With r²SCAN, we obtain for the recoil ejection of Cl from the surface of Cl:Si0.5Ge0.5(100)-2×1 with one terminal Cl on each of the two atoms of every dimer (kick 25° from the outward normal at a random open azimuth to the Cl atom, which has 1 Cl-Ge bond to the surface and is outermost, 1.22 nm² cell at 0 K) (remark: on a coarse k-mesh that may miss the band edges) a calculated bandgap (E_g) of the slab model before recoil momentum is imparted of 1.51 eV.